Calculated properties

Formula, Symmetry, System, Theory, Remark, Result
molybdenum monophosphide, P6̄m2, substitutional Y impurity at the Mo site, PBEsol on r2SCAN geometries, not checked against measurements, "defect formation energy of dissolved Y, chemical potentials fixed by bulk Y and bulk Mo 0.59 eV"
C-type yttrium sesquioxide, -, "N–H complex (N(O)–Hᵢ), charge 0, C1 symmetry, local vibrational mode: the highest of 3, mainly a stretch of N-H", PBEsol at r2SCAN's lattice, -, harmonic frequency 3140 cm⁻¹